According to r²SCAN on HSE06 geometries, Mn_Ga–Va_Ga in gallium mononitride (GaN) (charge -3, spin 2, about Cs symmetry, nucleus: Ga with 4 N at 1.90 to 1.95 Å, 3.23 Å from the atom with the most spin) (remark: may be spin-contaminated; the isotropic part lacks core polarization; in a test radical the isotropic part was over 25% off the all-electron value) has a ⁶⁹Ga isotropic hyperfine coupling of 20.6 MHz and an axial hyperfine coupling constant b of ⁶⁹Ga (with A∥ = a + 2b) of 1.05 MHz.